crystal	space group	system	observed	method	remark	result
Co3IrSb4Se3Te	No. 146	-	-	PET-OMat-S (machine-learned potential)	-	elastic constant C44 73.38 GPa; maximum zone-centre vibrational frequency of the computational cell 256.2 1/cm; alloy formation enthalpy from the R3 parent compounds Ir4Sb4TeSe3 and Co4Sb4TeSe3 -1.039 meV per atom; Poisson's ratio (Voigt–Reuss–Hill average) 0.244; polycrystalline P-wave velocity 4.750 km/s; transverse acoustic velocity vT in polycrystalline form 2.765 km/s
Na2YAgBr6	R3	-	-	MACE-MPA-0 (machine-learned potential)	-	elastic constant C44 2.25 GPa; maximum zone-centre vibrational frequency of the computational cell 190.7 1/cm; Poisson's ratio (Voigt–Reuss–Hill average) 0.360; polycrystalline P-wave velocity 2.050 km/s; transverse acoustic velocity vT in polycrystalline form 0.958 km/s; Debye temperature derived from elastic moduli 99.38 K
Rb2Mg2PSb	P4mm	-	-	PET-MAD-S 1.6 (machine-learned potential)	-	elastic constant C44 13.26 GPa; Poisson's ratio (Voigt–Reuss–Hill average) 0.209; polycrystalline P-wave velocity 3.794 km/s; transverse acoustic velocity vT in polycrystalline form 2.302 km/s; Debye temperature derived from elastic moduli 243.3 K
HfNi2P2	No. 164	-	-	MACE-MPA-0 (machine-learned potential)	-	elastic constant C44 68.91 GPa; Poisson's ratio (Voigt–Reuss–Hill average) 0.298; polycrystalline P-wave velocity 5.555 km/s; transverse acoustic velocity vT in polycrystalline form 2.978 km/s; Debye temperature derived from elastic moduli 407.1 K
InGa4As5	R3m	-	-	GGA-PBEsol	-	elastic constant C44 33.53 GPa; Poisson's ratio (Voigt–Reuss–Hill average) 0.257; empirically estimated Vickers hardness 5.697 GPa; polycrystalline P-wave velocity 4.632 km/s; transverse acoustic velocity vT in polycrystalline form 2.650 km/s; Debye temperature derived from elastic moduli 305.0 K
alpha-rhombohedral B	-	at 2.5 GPa	B (phase not stated) at ambient pressure: Poisson's ratio = 0.21 (fiber), longitudinal speed of sound = 14.2 km/s (ceramic, ultrasonic velocity), transverse speed of sound = 9 km/s, Debye temperature = 1250 K	PET-OMAD-S (machine-learned potential)	-	elastic constant C44 218.3 GPa; Poisson's ratio (Voigt–Reuss–Hill average) 0.109; polycrystalline P-wave velocity 13.89 km/s; transverse acoustic velocity vT in polycrystalline form 9.199 km/s; Debye temperature derived from elastic moduli 1561 K
Au5Ni	No. 123	-	-	MACE-MPA-0 (machine-learned potential)	-	elastic constant C44 34.72 GPa; Poisson's ratio (Voigt–Reuss–Hill average) 0.416; polycrystalline P-wave velocity 3.172 km/s; transverse acoustic velocity vT in polycrystalline form 1.205 km/s; Debye temperature derived from elastic moduli 158.7 K
CoGeN2	No. 194	-	-	MACE-MPA-0 (machine-learned potential)	doubtful: it relaxed to a cell whose proportions differ from the given one's by over 8%	elastic constant C44 63.34 GPa; Poisson's ratio (Voigt–Reuss–Hill average) 0.313; polycrystalline P-wave velocity 4.680 km/s; transverse acoustic velocity vT in polycrystalline form 2.442 km/s; Debye temperature derived from elastic moduli 377.1 K
CdHg2S6Zn3	No. 156	-	-	PET-MAD-S 1.6+D3(BJ) (machine-learned potential)	-	elastic constant C44 17.05 GPa; Poisson's ratio (Voigt–Reuss–Hill average) 0.359; polycrystalline P-wave velocity 4.093 km/s; transverse acoustic velocity vT in polycrystalline form 1.917 km/s; Debye temperature derived from elastic moduli 228.7 K
InSSbSe2	No. 156	-	-	PET-OMAD-S+D3(BJ) (machine-learned potential)	-	elastic constant C44 16.71 GPa; Poisson's ratio (Voigt–Reuss–Hill average) 0.311
WSiC2	R3m	-	-	PET-MAD-S 1.6 (machine-learned potential)	-	elastic constant C44 87.56 GPa; Poisson's ratio (Voigt–Reuss–Hill average) 0.295; polycrystalline P-wave velocity 6.714 km/s; transverse acoustic velocity vT in polycrystalline form 3.619 km/s; Debye temperature derived from elastic moduli 534.5 K
Fr2H6Pd	No. 225	-	-	GGA-PBEsol	-	elastic constant C44 5.07 GPa; Poisson's ratio (Voigt–Reuss–Hill average) 0.327; polycrystalline P-wave velocity 1.986 km/s; transverse acoustic velocity vT in polycrystalline form 1.007 km/s; Debye temperature derived from elastic moduli 122.9 K